- tetragonal ordered CdS0.8Te0.2 (I-4): PBEsol bulk modulus B0 56 GPa
- trigonal ordered PdSe0.75S1.25 (P3m1): rVV10 bulk modulus B0 61 GPa
- monoclinic Cs3La3Te5S (Cm): MACE-MPA-0 (machine-learned potential) bulk modulus B0 24 GPa
- tetragonal ordered Sc0.5Ga0.25Al0.25N (P4/mmm): PBEsol bulk modulus B0 217 GPa